Simulation summary

Crystal	Case	Method	Remark	Result
reactant complex of the gas-phase reaction Ru(C2H5)Cp(CO)2 + SiF(OSiH3)3 → RuCpF(CO)2 + Si(OSiH3)3(CH2CH3)	singlet; second reactant: a molecular model of a fluoride; surface modeled: silica	r2SCAN-D4//ωB97X-D3(BJ)	not checked against measurements	enthalpy at 298 K relative to the separated reactants -24.9 kJ/mol
the reaction TaBr5* + SiI3* → TaBr4* + SiBrI3* on Si-terminated TaSi2(10-12)	-	RPBE//rev-vdW-DF2	this method puts whole depositions too far uphill	reaction energy (each species adsorbed separately) 0.34 eV
Na_i in amorphous Si4O5N2	mean over cells' lowest sites	DD-PBE0 on r2SCAN geometries	not checked against measurements; a learned potential made the glass; charge or spin leaves the guest in some cells	transition level above valence band (+1/0) 4.65 eV
Pt(CH3)2 adsorbate on Pt(111)	-	RPBE//rev-vdW-DF2	the same calculation in rev-vdW-DF2 missed its lab check	formation energy (against Pt(s), CH4(g) and H2(g)) 1.83 eV
pristine Cu(111)	ordered monolayer of the phosphonic acid C4H11O3P (R-PO(OH)2 → RPO3H* + ½ H2, R = butyl), 4.55 molecules per nm², 1 per cell	r2SCAN+rVV10 on rev-vdW-DF2 geometries	this kind of calculation missed its lab check; such changes were mostly too negative	change in work function on coating -1.21 eV
S-doped GaAs (F-43m, 6.25% of As sites substituted, 1.4×10²¹ cm⁻³)	periodic array of neutral dopants, at the undoped r2SCAN lattice, no spin-orbit coupling	TASK on r2SCAN geometries	not checked against measurements	Fermi level above the conduction band edge (undoped host with as many electrons in rigid bands) 0.816 eV; density of states at the Fermi level (undoped host with as many electrons in rigid bands) 6.2e+21 per eV per cm³
dissociative electron capture by gaseous WO(NH2)2 to give W(NH2)2⁻ and atomic oxygen	-	PBE0-D3(BJ)//ωB97X-D3(BJ)	not checked against measurements	thermochemical threshold energy at 0 K 7.19 eV
interstitial H near the interface of SiO2 on Si(001) under 1.5% biaxial tension	0.4 Å into the amorphous SiO2 from interface 1, bonded to 1 Si at charge +1, bonded to 1 H at charge -1, Fermi level at the VBM of Si, against H2 molecules	HISS	one site in one model; the defect moves or rebonds away from this site; not converged with the cell's size; its depth differs with its charge; not checked against measurements	formation energy (charge -1) 2.29 eV
O_i in a-In-Zn-O (In:Zn = 2:1)	at a site where it rests at charge 0 as a peroxide ion, with O bonded to Zn at 1.96 Å, In at 2.20 Å, In at 2.56 Å, and O bonded to Zn at 2.03 Å, In at 2.23 Å, Fermi level at the conduction band minimum, against ½O2	r2SCAN	a learned potential made the glass; not checked against measurements, and a related check on crystals missed; one site in one model	formation energy (charge 0) 0.48 eV; formation energy (charge -2) -0.06 eV
a-InGaZnO4 at a low density of 5.24 g/cm³	O atom (bonded to 1 In, 1 Ga and 1 Zn; 2.96 Å from the defect) at an O vacancy holding one H (charge -1; as H on metal; the missing O was bonded to 2 Ga and 1 Zn; nearest metals Zn at 1.5 Å, Ga at 1.7 Å, Ga at 2.1 Å, In at 3.3 Å and In at 3.8 Å)	LAK on r2SCAN geometries	such values missed their lab check; a learned potential made the glass; metals trap two of the electrons, and in HSE06 such forms are almost never as stable as charge +1	quadrupole coupling C_Q of ¹⁷O 4.76 MHz
antiparallel bilayer of Bi2Se3 on InSe in AbbA BaCbA stacking	sites lettered from the bottom, anions in capitals, strained to a common lattice	HSE06 on r2SCAN+rVV10 geometries	not checked against measurements	computed band gap 1.30 eV
surface reaction C2H5(ads) + O(ads) → C2H4(ads) + OH(ads) on Co(0001)	-	optB88-vdW//rev-vdW-DF2	the same calculation in rev-vdW-DF2 missed its lab check	activation barrier from the separately adsorbed reactants 1.00 eV
a-SiCN:H with 21 at.% H (modeled as Si46N32C26H28)	reaction Si-C + NH3 → Si-NH2 + H-C of one molecule with one Si-C bond, at one 1.9 Å bond picked as typical, with the attacked Si bonded to 2 N and 2 C, and the leaving C to 2 H and 2 Si at angles of 107°, 110° and 112° to the bond	PBE0-D3(BJ) on r2SCAN+rVV10 geometries	not checked against measurements; the glass is a bond-switching model; other bonds change too; this glass's gap and easiest reactions may be those of defects	energy of the molecule beside the bond before it reacts (relative to the free gas and the empty glass) 1.58 eV
third intermediate in the aqueous cleavage of the Si-N bond of SiH2(NH2)-NHSiH3 (a cluster model of hydrogen-rich nitride or polysilazane) by F⁻	3 further explicit waters, etchant at 1 mol/L, associative path; at this point: adduct	B3LYP-D4/C-PCM	-	Si-N distance (bond to the leaving group) 1.864 Å
loss of one CH3CH(CH2)CH3 ligand from Al(CH3CH(CH2)CH3)2(Cp)* to give Al(CH3CH(CH2)CH3)(Cp)* and CH3CH(CH2)CH3* on the Al/Sc termination of Al3Sc(111)	-	harmonic transition-state theory on RPBE//rev-vdW-DF2	the reactant is unbound in this method, so this means little	log10 of the forward rate constant in s⁻¹ (200 °C) 6.1; log10 of the forward rate constant in s⁻¹ (300 °C) 7.2; log10 of the forward rate constant in s⁻¹ (400 °C) 8.0
rutile TiO2 with 2 Ga for Ti and 1 O vacancy in 8 formula units	lowest arrangement found, stress-free, space group Cm, the ideal rutile cell's axes a ≤ b, single domain at 0 K and fixed strain	LDA	the same calculation in r2SCAN+rVV10 missed its lab check; functionals disagree on whether it's polar; the cell is polar, so this may be a frozen ferroelectric's response; undoped rutile TiO2 comes out much too soft	permittivity between fields of ±1 MV/cm (along b) 98.9; polarization induced by 1 MV/cm (along b, in the stiffer sense) 7.80 μC/cm²; energy density stored at 1 MV/cm (along b, in the stiffer sense) 3.44 J/cm³; polarization induced by 1 MV/cm (along b, in the softer sense) 9.54 μC/cm²; energy density stored at 1 MV/cm (along b, in the softer sense) 4.46 J/cm³
gas-phase reaction Ca(acac)2 → Ca(acac) + acac	acac: acetylacetonato	r2SCAN-D4//PBE0-D3(BJ)	not checked against measurements	bond dissociation enthalpy at 298 K 506.6 kJ/mol
non-crystalline In-Ga oxide of metal composition In:Ga = 3:1	O atom (bonded to 3 In and 1 Ga at 1.88 to 2.31 Å), defect-free, quenched sample 4	r2SCAN	such values missed their lab check; a learned potential made the glass	quadrupole coupling C_Q of ¹⁷O 2.60 MHz; field-gradient asymmetry η 0.08
β-Si3N4(0001) surface with 6.0 NH2 and 6.0 NH groups per nm²	etch step (*N)2(*NH)Si(NH2) + HF(g) → (*N)2SiF(NH2)···*NH2 (HF adding across the Si-N back bond (to *NH)), 1.50 nm² cell	rev-vdW-DF2//r2SCAN+rVV10	r2SCAN+rVV10 missed its lab check on barriers; a higher saddle may lie on the way; the saddle covers only part of the step	activation barrier (from the adsorbed state) 1.32 eV; transition-state energy (relative to the separated reactants) 0.58 eV; reverse barrier 0.29 eV
gas-phase reaction HfCpCl3 + Si(OH)(CH3)(OSiH3)2 → Hf(OSi(CH3)(OSiH3)2)Cl3 + CpH	second reactant: a molecular model of a silanol beside a methyl; surface modeled: a low-k organosilicate	transition-state theory with Eckart tunneling on r2SCAN-D4//ωB97X-D3(BJ)	not checked against measurements; another of the model's groups binds in the highest saddle, which may lie too low	log10 of the rate constant in cm³ molecule⁻¹ s⁻¹ (100 °C, high-pressure limit) -23.4; log10 of the rate constant in cm³ molecule⁻¹ s⁻¹ (200 °C, high-pressure limit) -22.4; log10 of the rate constant in cm³ molecule⁻¹ s⁻¹ (300 °C, high-pressure limit) -21.6; log10 of the rate constant in cm³ molecule⁻¹ s⁻¹ (400 °C, high-pressure limit) -21.1
gas-phase reaction SiCl(CH3)3 + Si(NH2)4 → Si(CH3)3(NHSi(NH2)3) + HCl	second reactant: a molecular model of an amino group; surface modeled: silicon nitride	ωB97M-V//ωB97X-D3(BJ)	not checked against measurements	transition-state enthalpy at 298 K (relative to the separated reactants, singlet path, step 2 of 2) 6.6 kJ/mol
hydrogen-passivated germanium (110) surface outside the reaction site	reaction Si2H6(g) → SiH3* + SiH3* (dissociative adsorption) at two bonded surface atoms (bare Ge and bare Ge), 1.36 nm² cell	transition-state theory on HSE06-D3(BJ)//r2SCAN+rVV10 with a ωB97M-V cluster correction	r2SCAN+rVV10 missed its lab check on barriers	log10 of the rate of crossing the barrier in s⁻¹ (from the gas at 1 Torr, per free site, 300 °C) -2.9; log10 of the rate of crossing the barrier in s⁻¹ (from the gas at 1 Torr, per free site, 400 °C) -2.3; log10 of the rate of crossing the barrier in s⁻¹ (from the gas at 1 Torr, per free site, 500 °C) -1.8; log10 of the rate constant of crossing the barrier in s⁻¹ (from the adsorbed state, 300 °C) 3.5; log10 of the rate constant of crossing the barrier in s⁻¹ (from the adsorbed state, 400 °C) 4.7; log10 of the rate constant of crossing the barrier in s⁻¹ (from the adsorbed state, 500 °C) 5.5
reaction W(CO)4(NH3)(g) + e⁻ → W(CO)4⁻(g) + NH3(g)	-	r2SCAN-D4//ωB97X-D3(BJ)	not checked against measurements	thermochemical threshold energy at 0 K -0.60 eV
oxidative addition Pt(CH3)2(CO)2(g) + HCl(g) → PtH(CH3)2Cl(CO)2(g)	-	ωB97M-V//ωB97X-D3(BJ)	this method missed its lab check on activation energies	activation enthalpy at 298 K (from separated reactants, singlet path) 168.1 kJ/mol